Relaxed structures from a DFT study of these cases:
- HfCl4 adsorbed on a full inhibitor layer of butanethiol (bound by BuSH + NH2* → C4H9S* + NH3; 3.4 per nm²) on Si(100)-(2×1), with one NH2 and one H on each dimer, and every NH2 on the same side of the row
- the reaction [C4H9S]* + HfCl4 → Cl* + [C4H9S]HfCl3 at a full inhibitor layer of butanethiol (bound by BuSH + NH2* → C4H9S* + NH3; 3.4 per nm²) on Si(100)-(2×1), with one NH2 and one H on each dimer, and every NH2 on the same side of the row
- HfCl4 adsorbed on a full inhibitor layer of butanethiol (bound by BuSH + NH2* → C4H9S* + NH3; 3.4 per nm²), less one molecule per cell, on Si(100)-(2×1), with one NH2 and one H on each dimer, and every NH2 on the same side of the row
- the reaction [C4H9S]* + HfCl4 → Cl* + [C4H9S]HfCl3 at a full inhibitor layer of butanethiol (bound by BuSH + NH2* → C4H9S* + NH3; 3.4 per nm²), less one molecule per cell, on Si(100)-(2×1), with one NH2 and one H on each dimer, and every NH2 on the same side of the row
- the reaction N-H* + HfCl4 → N-HfCl3* + HCl at a full inhibitor layer of butanethiol (bound by BuSH + NH2* → C4H9S* + NH3; 3.4 per nm²), less one molecule per cell, on Si(100)-(2×1), with one NH2 and one H on each dimer, and every NH2 on the same side of the row

They can include metastable forms and reference structures, such as a clean host or a free molecule. Learned potentials proposed many of the starting structures, and made any amorphous part.

A slab (C12Cl4H49HfNS3Si56), relaxed in r2SCAN+rVV10 with the first 32 atoms held:
126
Lattice="10.8715 0 0 0 10.8715 0 0 0 30" pbc="T T F"
H 0.806 0.806 6.005
H 6.239 0.804 6
H 1.912 1.912 6.005
H 7.35 1.914 6
H 3.524 3.524 6.005
H 8.957 3.522 6
H 4.63 4.63 6.005
H 10.068 4.632 6
H 0.804 6.239 6
H 6.242 6.242 6.005
H 7.348 7.348 6.005
H 1.914 7.35 6
H 3.522 8.957 6
H 8.959 8.959 6.005
H 4.632 10.068 6
H 10.066 10.066 6.005
Si 0 0 6.928
Si 5.436 0 6.928
Si 2.718 2.718 6.928
Si 8.154 2.718 6.928
Si 0 5.436 6.928
Si 5.436 5.436 6.928
Si 2.718 8.154 6.928
Si 8.154 8.154 6.928
Si 4.077 1.359 8.287
Si 9.513 1.359 8.287
Si 1.359 4.077 8.287
Si 6.795 4.077 8.287
Si 4.077 6.795 8.287
Si 9.513 6.795 8.287
Si 1.359 9.513 8.287
Si 6.795 9.513 8.287
Si 8.126 0.02 9.637
Si 10.852 2.743 9.638
Si 8.17 5.423 9.649
Si 2.698 5.451 9.642
Si 5.411 8.181 9.641
Si 2.746 10.846 9.646
Si 5.457 2.694 9.652
Si 0.023 8.128 9.65
Si 1.365 1.364 10.912
Si 4.074 4.078 10.934
Si 6.789 6.815 10.929
Si 9.497 9.511 10.915
Si 6.793 1.342 11.083
Si 9.518 4.08 11.069
Si 1.37 6.783 11.081
Si 4.082 9.507 11.089
Si 10.867 0.002 12.205
Si 5.427 5.456 12.243
Si 2.726 2.7 12.255
Si 8.145 8.17 12.264
Si 8.167 2.709 12.451
Si 0.008 5.427 12.479
Si 2.729 8.135 12.482
Si 5.443 10.854 12.502
Si 9.611 1.302 13.707
Si 4.008 1.403 13.748
Si 1.437 3.996 13.745
Si 6.732 4.138 13.669
Si 9.447 6.86 13.715
Si 1.272 9.572 13.669
Si 4.169 6.743 13.781
Si 6.874 9.451 13.798
Si 2.214 0.432 14.933
Si 4.958 3.222 14.901
Si 3.248 4.905 14.947
Si 7.681 5.885 14.91
Si 10.361 8.667 14.911
Si 0.549 2.183 14.961
Si 6.01 7.609 15.017
Si 8.709 10.396 14.961
H 7.915 2.226 16.308
H 5.389 2.952 16.286
H 8.073 5.491 16.295
H 10.688 8.358 16.329
H 2.54 10.743 16.267
H 2.831 7.649 16.482
N 0.076 2.654 16.634
H 10.212 3.361 16.596
H 1.217 6.965 16.814
H 6.555 1.259 16.886
H 5.685 10.166 16.954
S 8.618 0.022 17.052
C 7.587 1.543 17.103
H 10.509 1.836 17.075
S 2.949 5.325 17.067
S 5.939 7.774 17.142
C 2.248 7.016 17.16
H 4.153 9.396 17.416
Cl 3.093 2.156 17.587
C 5.232 9.402 17.591
H 7.014 4.146 17.85
Cl 10.514 5.187 18.346
H 1.989 9.616 18.259
C 7.692 2.198 18.473
H 5.733 3.113 18.456
Hf 1.359 3.508 18.515
H 0.53 8.679 18.524
C 6.774 3.409 18.625
C 2.325 7.495 18.6
H 8.725 2.504 18.66
H 3.375 7.595 18.893
C 1.568 8.796 18.854
H 5.237 0.903 18.985
C 5.551 9.648 19.06
H 7.456 1.457 19.244
H 6.638 9.69 19.184
H 1.901 6.729 19.252
H 3.823 10.87 19.454
C 4.908 0.052 19.588
Cl 0.239 1.816 19.705
H 5.206 8.793 19.653
C 6.905 4.05 19.999
H 6.256 4.923 20.084
H 7.933 4.37 20.186
C 1.595 9.151 20.335
Cl 2.546 4.322 20.368
H 1.068 10.084 20.531
H 2.621 9.263 20.695
H 6.623 3.346 20.785
H 1.125 8.361 20.925
C 5.233 0.305 21.054
H 6.311 0.399 21.21
H 4.759 1.221 21.408
H 4.882 10.353 21.681

A slab (C12Cl4H49HfNS3Si56), relaxed in r2SCAN+rVV10 with the first 32 atoms held:
126
Lattice="10.8715 0 0 0 10.8715 0 0 0 30" pbc="T T F"
H 0.806 0.806 6.005
H 6.239 0.804 6
H 1.912 1.912 6.005
H 7.35 1.914 6
H 3.524 3.524 6.005
H 8.957 3.522 6
H 4.63 4.63 6.005
H 10.068 4.632 6
H 0.804 6.239 6
H 6.242 6.242 6.005
H 7.348 7.348 6.005
H 1.914 7.35 6
H 3.522 8.957 6
H 8.959 8.959 6.005
H 4.632 10.068 6
H 10.066 10.066 6.005
Si 0 0 6.928
Si 5.436 0 6.928
Si 2.718 2.718 6.928
Si 8.154 2.718 6.928
Si 0 5.436 6.928
Si 5.436 5.436 6.928
Si 2.718 8.154 6.928
Si 8.154 8.154 6.928
Si 4.077 1.359 8.287
Si 9.513 1.359 8.287
Si 1.359 4.077 8.287
Si 6.795 4.077 8.287
Si 4.077 6.795 8.287
Si 9.513 6.795 8.287
Si 1.359 9.513 8.287
Si 6.795 9.513 8.287
Si 8.131 0.018 9.635
Si 10.853 2.742 9.64
Si 8.174 5.421 9.647
Si 2.695 5.453 9.639
Si 0.024 8.124 9.647
Si 5.411 8.18 9.64
Si 2.743 10.851 9.646
Si 5.451 2.697 9.65
Si 1.366 1.368 10.922
Si 4.063 4.08 10.932
Si 6.792 6.811 10.923
Si 9.506 9.507 10.914
Si 6.794 1.346 11.069
Si 9.521 4.081 11.074
Si 1.365 6.778 11.083
Si 4.079 9.508 11.084
Si 5.429 5.45 12.233
Si 0.007 10.861 12.211
Si 2.716 2.717 12.272
Si 8.153 8.16 12.256
Si 8.16 2.708 12.443
Si 0.011 5.422 12.495
Si 2.723 8.136 12.477
Si 5.444 10.861 12.484
Si 9.599 1.292 13.682
Si 4.014 1.408 13.734
Si 6.725 4.132 13.668
Si 9.445 6.853 13.722
Si 1.286 9.567 13.693
Si 1.413 3.985 13.79
Si 4.169 6.745 13.758
Si 6.873 9.456 13.767
Si 2.225 0.454 14.915
Si 4.96 3.212 14.912
Si 3.266 4.911 14.935
Si 7.664 5.885 14.898
Si 10.353 8.664 14.906
Si 8.703 10.389 14.938
Si 0.502 2.145 14.983
Si 6.016 7.615 14.976
H 2.583 0.014 16.289
H 5.37 2.935 16.306
H 7.973 5.509 16.301
H 10.649 8.366 16.33
H 8.064 2.228 16.354
H 3.161 7.758 16.533
N 0.064 2.473 16.625
H 1.459 7.223 16.552
H 6.629 1.343 16.903
H 5.754 10.206 16.889
H 10.405 1.696 17.031
S 8.605 10.838 17.039
C 7.678 1.549 17.123
S 2.994 5.442 17.063
C 2.412 7.175 17.073
S 5.946 7.816 17.117
H 4.199 9.477 17.332
Cl 10.499 5.615 17.371
C 5.272 9.466 17.532
Cl 3.06 2.442 17.84
Hf 1.034 3.741 17.826
H 7.293 4.135 17.841
H 2.097 9.729 18.082
H 0.569 8.888 18.264
C 7.832 2.164 18.505
H 5.956 3.23 18.527
C 2.282 7.618 18.525
H 7.989 7.818 18.493
H 8.888 2.376 18.697
C 7.023 3.45 18.652
C 1.58 8.966 18.674
H 5.264 0.991 18.869
H 3.278 7.651 18.98
C 5.559 9.739 19.002
H 1.705 6.87 19.081
H 6.641 9.787 19.155
H 3.828 0.11 19.309
H 7.523 1.44 19.267
C 4.907 0.157 19.48
Cl 8.763 7.873 19.533
H 5.199 8.899 19.608
Cl 0.409 3.341 20.029
C 7.259 4.131 19.992
H 8.308 4.409 20.11
H 6.663 5.041 20.079
C 1.501 9.404 20.129
H 1.013 10.376 20.221
H 2.496 9.486 20.574
H 0.93 8.684 20.72
H 6.99 3.471 20.821
C 5.184 0.439 20.949
H 6.257 0.511 21.143
H 4.719 1.374 21.264
H 4.792 10.511 21.582

A slab (C12Cl3H48HfNS3Si56), relaxed in r2SCAN+rVV10 with the first 32 atoms held:
124
Lattice="10.8715 0 0 0 10.8715 0 0 0 30" pbc="T T F"
H 0.806 0.806 6.005
H 6.239 0.804 6
H 1.912 1.912 6.005
H 7.35 1.914 6
H 3.524 3.524 6.005
H 8.957 3.522 6
H 4.63 4.63 6.005
H 10.068 4.632 6
H 0.804 6.239 6
H 6.242 6.242 6.005
H 7.348 7.348 6.005
H 1.914 7.35 6
H 3.522 8.957 6
H 8.959 8.959 6.005
H 4.632 10.068 6
H 10.066 10.066 6.005
Si 0 0 6.928
Si 5.436 0 6.928
Si 2.718 2.718 6.928
Si 8.154 2.718 6.928
Si 0 5.436 6.928
Si 5.436 5.436 6.928
Si 2.718 8.154 6.928
Si 8.154 8.154 6.928
Si 4.077 1.359 8.287
Si 9.513 1.359 8.287
Si 1.359 4.077 8.287
Si 6.795 4.077 8.287
Si 4.077 6.795 8.287
Si 9.513 6.795 8.287
Si 1.359 9.513 8.287
Si 6.795 9.513 8.287
Si 8.131 0.018 9.636
Si 5.453 2.696 9.65
Si 10.853 2.741 9.64
Si 8.173 5.422 9.648
Si 2.696 5.454 9.639
Si 0.024 8.126 9.647
Si 5.411 8.181 9.641
Si 2.744 10.85 9.646
Si 1.366 1.367 10.92
Si 4.068 4.08 10.93
Si 6.79 6.812 10.925
Si 9.506 9.51 10.915
Si 6.794 1.344 11.072
Si 9.519 4.08 11.072
Si 1.367 6.783 11.08
Si 4.08 9.509 11.087
Si 5.429 5.448 12.236
Si 0.008 10.864 12.214
Si 2.721 2.715 12.265
Si 8.15 8.166 12.255
Si 8.16 2.708 12.445
Si 0.011 5.427 12.484
Si 2.724 8.139 12.481
Si 5.445 10.86 12.491
Si 9.602 1.296 13.686
Si 4.013 1.411 13.738
Si 6.728 4.133 13.673
Si 9.447 6.857 13.712
Si 1.287 9.573 13.698
Si 1.417 3.991 13.77
Si 4.172 6.747 13.762
Si 6.872 9.451 13.776
Si 2.219 0.467 14.923
Si 4.958 3.217 14.914
Si 3.258 4.913 14.933
Si 7.679 5.882 14.9
Si 10.355 8.663 14.904
Si 8.706 10.39 14.939
Si 0.502 2.172 14.98
Si 6.019 7.607 14.989
H 2.581 0.019 16.294
H 8.031 2.236 16.342
H 5.362 2.94 16.309
H 8.032 5.497 16.292
H 10.646 8.353 16.328
H 3.103 7.744 16.493
N 0.046 2.548 16.611
H 1.401 7.22 16.624
H 6.618 1.33 16.908
H 5.771 10.187 16.882
H 10.335 1.801 17.004
S 8.618 10.858 17.039
C 7.665 1.554 17.118
S 2.95 5.434 17.064
C 2.384 7.172 17.085
S 5.965 7.799 17.117
H 4.216 9.468 17.34
C 5.291 9.448 17.529
Cl 3.052 2.44 17.842
Cl 10.47 5.652 17.777
Hf 1.019 3.727 17.895
H 7.272 4.152 17.859
H 2.121 9.743 18.093
H 0.611 8.89 18.329
C 7.823 2.174 18.498
H 5.939 3.229 18.53
C 2.344 7.637 18.536
H 8.878 2.398 18.682
C 7.004 3.452 18.658
C 1.634 8.977 18.707
H 5.32 0.979 18.854
H 3.367 7.691 18.922
C 5.594 9.723 18.996
H 1.818 6.891 19.14
H 6.68 9.75 19.135
H 3.882 0.113 19.31
H 7.53 1.447 19.262
C 4.962 0.151 19.472
H 5.224 8.89 19.606
C 7.238 4.11 20.01
Cl 0.42 3.089 20.056
H 8.291 4.374 20.136
H 6.648 5.023 20.107
C 1.606 9.422 20.163
H 1.143 10.404 20.267
H 2.616 9.483 20.576
H 6.959 3.44 20.826
H 1.041 8.714 20.773
C 5.25 0.44 20.938
H 6.324 0.508 21.127
H 4.793 1.381 21.249
H 4.855 10.52 21.579

A slab (C12H49NS3Si56), relaxed in r2SCAN+rVV10 with the first 32 atoms held:
121
Lattice="10.8715 0 0 0 10.8715 0 0 0 27.5" pbc="T T F"
H 0.806 0.806 6.005
H 6.239 0.804 6
H 1.912 1.912 6.005
H 7.35 1.914 6
H 3.524 3.524 6.005
H 8.957 3.522 6
H 4.63 4.63 6.005
H 10.068 4.632 6
H 0.804 6.239 6
H 6.242 6.242 6.005
H 7.348 7.348 6.005
H 1.914 7.35 6
H 3.522 8.957 6
H 8.959 8.959 6.005
H 4.632 10.068 6
H 10.066 10.066 6.005
Si 0 0 6.928
Si 5.436 0 6.928
Si 2.718 2.718 6.928
Si 8.154 2.718 6.928
Si 0 5.436 6.928
Si 5.436 5.436 6.928
Si 2.718 8.154 6.928
Si 8.154 8.154 6.928
Si 4.077 1.359 8.287
Si 9.513 1.359 8.287
Si 1.359 4.077 8.287
Si 6.795 4.077 8.287
Si 4.077 6.795 8.287
Si 9.513 6.795 8.287
Si 1.359 9.513 8.287
Si 6.795 9.513 8.287
Si 8.132 0.024 9.644
Si 5.456 2.699 9.647
Si 10.849 2.738 9.639
Si 8.171 5.417 9.644
Si 2.697 5.458 9.645
Si 0.025 8.132 9.645
Si 5.41 8.177 9.64
Si 2.745 10.844 9.642
Si 1.362 1.355 10.91
Si 4.076 4.08 10.93
Si 6.784 6.799 10.921
Si 9.518 9.518 10.921
Si 6.792 1.359 11.082
Si 9.51 4.075 11.07
Si 1.366 6.798 11.084
Si 4.08 9.506 11.085
Si 2.716 2.707 12.234
Si 8.148 8.163 12.229
Si 0.017 10.868 12.239
Si 5.433 5.442 12.255
Si 8.157 2.718 12.474
Si 0.004 5.427 12.462
Si 2.731 8.146 12.496
Si 5.437 10.867 12.482
Si 9.6 1.297 13.711
Si 3.992 1.41 13.723
Si 1.421 3.994 13.713
Si 6.728 4.148 13.727
Si 9.434 6.855 13.688
Si 6.871 9.447 13.738
Si 1.31 9.589 13.736
Si 4.159 6.726 13.77
Si 4.922 3.21 14.911
Si 3.22 4.897 14.94
Si 7.674 5.93 14.943
Si 10.361 8.645 14.882
Si 8.705 10.361 14.93
Si 2.195 0.524 14.961
Si 0.47 2.248 14.98
Si 5.976 7.655 14.975
H 1.618 7.135 16.197
H 5.251 2.884 16.326
H 8.092 5.542 16.324
H 10.611 8.275 16.302
H 2.593 0.148 16.354
N 10.784 2.805 16.515
H 6.324 0.511 16.702
H 7.419 1.906 16.832
S 5.573 8.409 16.946
H 0.52 3.421 17.042
S 2.775 5.183 17.033
H 10.325 2.129 17.114
C 2.208 6.928 17.092
H 3.099 7.56 17.063
S 8.599 10.677 17.05
C 7.169 0.93 17.257
H 5.434 6.064 17.537
H 1 9.229 17.753
C 5.881 6.943 18.008
H 6.961 6.807 18.064
H 0.387 6.765 18.226
C 1.389 7.191 18.347
H 4.773 1.582 18.431
H 5.846 2.952 18.632
C 6.831 1.037 18.736
C 1.295 8.685 18.655
H 2.291 9.057 18.917
C 5.634 1.943 19.004
H 6.625 0.032 19.122
H 1.842 6.675 19.202
H 7.704 1.41 19.284
H 4.214 7.388 19.281
C 5.278 7.155 19.386
H 10.168 8.669 19.486
H 7.373 5.158 19.61
H 4.901 5.087 19.824
C 0.304 8.98 19.772
H 5.748 8.025 19.86
H 0.267 10.047 19.999
C 5.443 5.924 20.277
C 5.28 2.001 20.484
C 6.895 5.528 20.519
H 4.427 2.657 20.665
H 0.572 8.449 20.689
H 5.027 1.009 20.864
H 7.479 6.381 20.876
H 6.121 2.375 21.072
H 4.955 6.124 21.236
H 6.966 4.74 21.269

A slab (C12Cl4H49HfNS3Si56), relaxed in r2SCAN+rVV10 with the first 32 atoms held:
126
Lattice="10.8715 0 0 0 10.8715 0 0 0 30" pbc="T T F"
H 0.806 0.806 6.005
H 6.239 0.804 6
H 1.912 1.912 6.005
H 7.35 1.914 6
H 3.524 3.524 6.005
H 8.957 3.522 6
H 4.63 4.63 6.005
H 10.068 4.632 6
H 0.804 6.239 6
H 6.242 6.242 6.005
H 7.348 7.348 6.005
H 1.914 7.35 6
H 3.522 8.957 6
H 8.959 8.959 6.005
H 4.632 10.068 6
H 10.066 10.066 6.005
Si 0 0 6.928
Si 5.436 0 6.928
Si 2.718 2.718 6.928
Si 8.154 2.718 6.928
Si 0 5.436 6.928
Si 5.436 5.436 6.928
Si 2.718 8.154 6.928
Si 8.154 8.154 6.928
Si 4.077 1.359 8.287
Si 9.513 1.359 8.287
Si 1.359 4.077 8.287
Si 6.795 4.077 8.287
Si 4.077 6.795 8.287
Si 9.513 6.795 8.287
Si 1.359 9.513 8.287
Si 6.795 9.513 8.287
Si 8.126 0.021 9.646
Si 5.457 2.693 9.648
Si 10.852 2.742 9.641
Si 8.174 5.418 9.641
Si 2.693 5.454 9.645
Si 0.02 8.131 9.645
Si 5.415 8.183 9.643
Si 2.748 10.846 9.639
Si 1.367 1.355 10.907
Si 4.072 4.071 10.926
Si 6.801 6.81 10.919
Si 9.504 9.509 10.922
Si 6.787 1.352 11.091
Si 9.507 4.075 11.071
Si 1.359 6.793 11.081
Si 4.09 9.524 11.085
Si 0.005 0 12.213
Si 2.731 2.684 12.249
Si 5.438 5.445 12.218
Si 8.159 8.153 12.263
Si 5.441 0 12.52
Si 8.155 2.714 12.471
Si 10.858 5.432 12.472
Si 2.724 8.164 12.462
Si 9.599 1.284 13.706
Si 1.412 3.98 13.696
Si 6.717 4.157 13.695
Si 4.171 6.756 13.705
Si 9.439 6.849 13.747
Si 1.292 9.592 13.69
Si 3.997 1.421 13.791
Si 6.881 9.439 13.771
Si 3.214 4.943 14.835
Si 4.932 3.263 14.941
Si 10.418 8.627 14.927
Si 2.196 0.462 14.99
Si 0.508 2.207 14.965
Si 7.64 5.917 14.95
Si 5.955 7.646 14.993
Si 8.739 10.337 14.952
H 5.335 3.042 16.348
H 7.991 5.488 16.336
H 10.805 8.299 16.328
H 2.522 10.809 16.34
H 6.381 0.792 16.427
H 7.613 2.067 16.371
H 10.072 3.484 16.425
N 10.783 2.767 16.588
Cl 2.496 5.626 16.708
C 7.237 1.223 16.96
H 10.28 1.978 17.015
S 5.52 8.357 16.951
S 8.555 10.818 17.029
H 5.297 5.964 17.287
Cl 2.944 2.375 17.637
C 5.356 6.823 17.961
S 10.335 5.469 18.144
H 0.733 7.518 18.218
H 6.239 2.573 18.259
C 6.83 1.656 18.359
H 7.439 6.571 18.431
H 5.088 0.421 18.528
Hf 1.094 3.656 18.478
H 4.391 6.898 18.465
H 9.215 8.217 18.56
H 7.723 1.926 18.937
C 0.095 7.008 18.944
C 6.483 6.644 18.958
C 5.996 0.624 19.107
H 6.172 4.529 19.118
H 6.541 10.548 19.162
C 9.834 7.903 19.408
H 0.074 9.757 19.467
H 6.55 7.526 19.606
Cl 10.785 2.085 19.732
C 6.25 5.388 19.794
H 0.714 6.712 19.788
H 8.59 10.365 20.008
H 9.182 7.333 20.077
Cl 2.337 4.717 20.168
C 10.364 9.128 20.151
H 8.318 5.015 20.331
H 5.279 5.461 20.295
C 5.627 1.105 20.501
H 5.07 2.046 20.455
C 7.347 5.134 20.818
C 9.24 9.943 20.778
H 0.187 8.799 20.932
H 5.003 0.377 21.022
H 6.522 1.274 21.106
H 7.143 4.227 21.391
H 8.625 9.318 21.431
H 9.629 10.77 21.372
H 7.423 5.963 21.526

A slab (C8ClH40NS2Si56), relaxed in r2SCAN+rVV10 with the first 32 atoms held:
108
Lattice="10.8715 0 0 0 10.8715 0 0 0 30" pbc="T T F"
H 0.806 0.806 6.005
H 6.239 0.804 6
H 1.912 1.912 6.005
H 7.35 1.914 6
H 3.524 3.524 6.005
H 8.957 3.522 6
H 4.63 4.63 6.005
H 10.068 4.632 6
H 0.804 6.239 6
H 6.242 6.242 6.005
H 7.348 7.348 6.005
H 1.914 7.35 6
H 3.522 8.957 6
H 8.959 8.959 6.005
H 4.632 10.068 6
H 10.066 10.066 6.005
Si 0 0 6.928
Si 5.436 0 6.928
Si 2.718 2.718 6.928
Si 8.154 2.718 6.928
Si 0 5.436 6.928
Si 5.436 5.436 6.928
Si 2.718 8.154 6.928
Si 8.154 8.154 6.928
Si 4.077 1.359 8.287
Si 9.513 1.359 8.287
Si 1.359 4.077 8.287
Si 6.795 4.077 8.287
Si 4.077 6.795 8.287
Si 9.513 6.795 8.287
Si 1.359 9.513 8.287
Si 6.795 9.513 8.287
Si 8.131 0.023 9.646
Si 5.457 2.694 9.644
Si 10.849 2.74 9.642
Si 8.172 5.416 9.643
Si 2.694 5.459 9.644
Si 0.021 8.132 9.643
Si 5.414 8.178 9.643
Si 2.746 10.847 9.642
Si 1.361 1.354 10.912
Si 4.072 4.073 10.919
Si 6.794 6.801 10.924
Si 9.514 9.514 10.923
Si 6.792 1.357 11.085
Si 9.504 4.073 11.076
Si 1.361 6.799 11.081
Si 4.087 9.519 11.085
Si 2.721 2.703 12.236
Si 5.434 5.431 12.232
Si 8.153 8.16 12.248
Si 0.014 10.864 12.235
Si 5.446 0.001 12.5
Si 8.153 2.71 12.483
Si 10.863 5.434 12.464
Si 2.727 8.16 12.475
Si 9.597 1.28 13.715
Si 3.996 1.423 13.743
Si 1.402 3.986 13.7
Si 6.718 4.151 13.725
Si 4.163 6.738 13.717
Si 9.441 6.86 13.719
Si 1.312 9.593 13.727
Si 6.878 9.443 13.758
Si 4.903 3.248 14.928
Si 3.197 4.936 14.874
Si 7.657 5.931 14.944
Si 10.413 8.624 14.929
Si 2.194 0.524 14.961
Si 0.466 2.238 14.979
Si 5.944 7.654 14.976
Si 8.731 10.331 14.951
H 8.059 5.498 16.313
H 10.766 8.262 16.334
H 2.572 0.144 16.356
H 7.611 2.007 16.356
H 5.198 2.964 16.362
N 10.761 2.783 16.514
H 6.348 0.772 16.558
Cl 2.605 5.406 16.835
S 5.345 8.338 16.919
C 7.252 1.2 17.002
S 8.535 10.762 17.04
H 10.293 2.096 17.093
H 0.486 3.382 17.068
H 5.621 5.978 17.377
H 7.849 7.211 17.814
C 5.734 6.887 17.976
H 6.314 2.591 18.31
C 6.967 1.714 18.405
H 7.429 4.849 18.564
C 7.119 6.972 18.594
H 4.952 6.858 18.738
H 5.371 0.35 18.836
H 7.898 2.072 18.861
H 9.653 5.896 19.015
C 6.297 0.691 19.313
C 7.517 5.672 19.283
H 7.154 7.807 19.301
H 6.935 10.677 19.402
C 8.939 5.721 19.824
H 6.812 5.448 20.092
H 9.213 4.786 20.317
H 9.056 6.53 20.549
H 5.346 2.136 20.622
C 5.997 1.261 20.693
H 6.915 1.572 21.198
H 5.499 0.527 21.328
